First-principles data

IrSi₂ in Fm3̄m, No. 225 | r²SCAN | N(E_F) including spin-orbit coupling 0.28 per eV per atom | cohesive energy including spin-orbit coupling 5.76 eV/atom
AuIrLa₂ in P2₁/m, No. 11 | r²SCAN | N(E_F) including spin-orbit coupling 0.65 per eV per atom